Zn₄FeTi (F4̄3m) | r2SCAN meta-GGA | plasma energy ħω_p: 3.48 eV | root-mean-square Fermi velocity: 4.16 ×10⁵ m/s | resistivity–mean free path product (ρλ): 18.1 ×10⁻¹⁶ Ω m² | spin polarization of the current: 12 %
Ca3In3Ga8 (Immm) | r2SCAN meta-GGA | plasma energy ħω_p: 4.86 eV | root-mean-square Fermi velocity: 7.82 ×10⁵ m/s | resistivity–mean free path product (ρλ): 17.5 ×10⁻¹⁶ Ω m² | lowest Drude plasma frequency: 3.77 eV | largest principal value of ωp: 5.48 eV | product of resistivity and electron mean free path along the most favourable axis: 14.9 ×10⁻¹⁶ Ω m²
NbNiSr₂O₆ (I4/m) | r2SCAN+U | plasma energy ħω_p: 1.70 eV | root-mean-square Fermi velocity: 3.80 ×10⁵ m/s | resistivity–mean free path product (ρλ): 69.8 ×10⁻¹⁶ Ω m² | lowest Drude plasma frequency: 1.56 eV | largest principal value of ωp: 1.76 eV | product of resistivity and electron mean free path along the most favourable axis: 64.8 ×10⁻¹⁶ Ω m²
Pa₄CrO₁₀ (P1̄) | r2SCAN meta-GGA | plasma energy ħω_p: 0.91 eV | root-mean-square Fermi velocity: 1.17 ×10⁵ m/s | resistivity–mean free path product (ρλ): 73.5 ×10⁻¹⁶ Ω m² | lowest Drude plasma frequency: 0.76 eV | largest principal value of ωp: 1.02 eV | product of resistivity and electron mean free path along the most favourable axis: 62.4 ×10⁻¹⁶ Ω m²
BaLa2Zn (P4/mmm) | r2SCAN meta-GGA | plasma energy ħω_p: 1.98 eV | root-mean-square Fermi velocity: 2.56 ×10⁵ m/s | resistivity–mean free path product (ρλ): 35.9 ×10⁻¹⁶ Ω m² | lowest Drude plasma frequency: 1.54 eV | largest principal value of ωp: 2.17 eV | product of resistivity and electron mean free path along the most favourable axis: 32.0 ×10⁻¹⁶ Ω m²
Pd₁₄CrGe (P4/mmm) | r2SCAN meta-GGA | plasma energy ħω_p: 3.89 eV | root-mean-square Fermi velocity: 2.64 ×10⁵ m/s | resistivity–mean free path product (ρλ): 9.85 ×10⁻¹⁶ Ω m² | lowest Drude plasma frequency: 3.54 eV | largest principal value of ωp: 4.05 eV | product of resistivity and electron mean free path along the most favourable axis: 9.31 ×10⁻¹⁶ Ω m²
La3Ag2Au9 (Immm) | r2SCAN meta-GGA | plasma energy ħω_p: 3.69 eV | root-mean-square Fermi velocity: 5.30 ×10⁵ m/s | resistivity–mean free path product (ρλ): 20.4 ×10⁻¹⁶ Ω m² | lowest Drude plasma frequency: 2.92 eV | largest principal value of ωp: 4.58 eV | product of resistivity and electron mean free path along the most favourable axis: 14.0 ×10⁻¹⁶ Ω m²
Mg5NiCu4 (P4/mmm) | r2SCAN meta-GGA | plasma energy ħω_p: 7.18 eV | root-mean-square Fermi velocity: 9.25 ×10⁵ m/s | resistivity–mean free path product (ρλ): 9.52 ×10⁻¹⁶ Ω m² | lowest Drude plasma frequency: 7.04 eV | largest principal value of ωp: 7.25 eV | product of resistivity and electron mean free path along the most favourable axis: 9.23 ×10⁻¹⁶ Ω m²